Formula & Case & Functional & Remark & Work function [eV] \\
\hline
PtSSe & nanosheet & PBEsol & doubtful & 4.74 \\
ZrSnSe2Te2 & nanosheet & HSE06 & doubtful: this k-mesh is coarse for a metal & 5.34 \\
tantalum(IV) selenide & nanosheet & PBEsol & - & 5.43 \\
niobium(IV) telluride & nanosheet & PBE & - & 5.03 \\
NbMoTe4 & nanosheet & BLYP & - & 4.59 \\
WNbS2Te2 & nanosheet & PBE & doubtful & 4.78 \\
ZrSeTe & nanosheet, in-plane strain: -1%, biaxial & PW91 & - & 4.99 \\
tantalum(IV) telluride & nanosheet & PBE & - & 4.42 \\
VWS2Se2 & nanosheet & PBE & doubtful & 5.75 \\
ordered TiS0.5SeTe0.5 & nanosheet & HSEsol & doubtful: this k-mesh is coarse for a metal & 5.08 \\
FeBr2 & sheet, +1% biaxial strain in its plane & PBEsol & - & 5.16 \\
TaSnSe2S2 & nanosheet & r2SCAN & doubtful & 5.26 \\
CoPd5Cl2 & nanosheet & HSE06 & doubtful: this k-mesh is coarse for a metal & 5.87 \\
niobium(IV) selenide & nanosheet & LDA & - & 5.16 \\
FeSe & sheet & MS2 & doubtful & 4.48 \\
germanium & nanosheet & r2SCAN & doubtful & 4.61 \\
Ga2Se2Te & nanosheet & PBEsol & doubtful & 5.01 \\
ReSSe & sheet & PBE & doubtful & 4.06 \\
carbon & nanosheet, in-plane strain: +4.8%, biaxial & HSE06 & doubtful & 4.68 \\
ZrSn2STe4Se & sheet & revPBE & doubtful & 5.03 \\
vanadium(IV) telluride & nanosheet & PBEsol & - & 4.99 \\
nickelous oxide & nanosheet & PBE & - & 4.91 \\
I & sheet & PBE & - & 5.63 \\
Hf3TiSe4Te4 & sheet & PBE & doubtful & 4.88 \\
WReO6 & nanosheet & PBE & doubtful & 5.71 \\
WTiSe4 & nanosheet & vdW-DF-C09 & - & 5.74 \\
NbSSe & sheet, +2% biaxial strain in its plane & PBE & doubtful & 6.05 \\
TaPbPCl & nanosheet & BLYP & doubtful & 3.41 \\
NiBiSbTe4 & nanosheet & PBE & - & 4.35 \\
GaSbSe3 & nanosheet & PBE & - & 4.03 \\
TiVO4 & sheet, +0.75% uniaxial strain in its plane, at right angles to a shortest lattice vector & PBE & - & 6.29 \\
ordered ReS0.5Se1.5 & nanosheet & r2SCAN & doubtful & 4.24 \\